We ran CAM-B3LYP on RbCuTe (rubidium copper telluride) (space group P-6m2, hexagonal) and found that its calculated E_gap is 4.06 eV.
We ran r²SCAN+D3(BJ) on SrOBr (space group C2/m, monoclinic) and found that its calculated direct gap E_g,dir is 3.501 eV.
We ran BEEF-vdW on LiCsGeF6 (space group P312, trigonal) (+3% biaxial strain in (0001), no Poisson relaxation) and found that its calculated E_gap is 5.60 eV.
When YAuSe2 (yttrium gold selenide) (space group R-3m, rhombohedral) is calculated with SCAN+rVV10, the E_form is -1.26 eV atom⁻¹.
We ran r²SCAN on Sn2SSe3 (space group P-1, triclinic) (remark: doubtful: it includes the strain energy of another functional's geometry) and found that its E_form is -0.44 eV atom⁻¹.
When HfTa3P4 (hafnium tantalum phosphide) (space group Pm-3m, cubic) is calculated with r²SCAN (remark: doubtful), the mean density of states in a window of roughly ±0.2 eV centred on E_F is 0.684 states/eV per atom.
We ran GGA-PBEsol on CdIn2Se4 (cadmium indium selenide) (space group I422, tetragonal) and found that its E_form is -0.32 eV atom⁻¹.
When ZrNiSi2 (zirconium nickel silicide) (space group P4mm, tetragonal) is calculated with LDA, the mean density of states in a window of roughly ±0.4 eV centred on E_F is 0.347 states/eV per atom.
We ran PET-MAD-S 1.6 (machine-learned potential) on BaPbS2 (space group Pm) and found that its softest optical mode frequency at q = 0 (negative if unstable) is 54.14 cm-1.
When SrCaHf2O6 (space group Imm2) is calculated with HSE03+SOC, the effective mass of electrons is 0.64 mₑ.
We ran HSE on CoB (space group Pnma) (+1.5% biaxial strain in the (010) plane) (remark: without LO-TO splitting) and found that its top zone-centre optical mode is 751 cm-1.
When Na2PtBr6 (sodium platinum bromide) (space group R-3, rhombohedral) is calculated with HSE06+D3(BJ), the average volume per atom is 26.5 Å3/atom.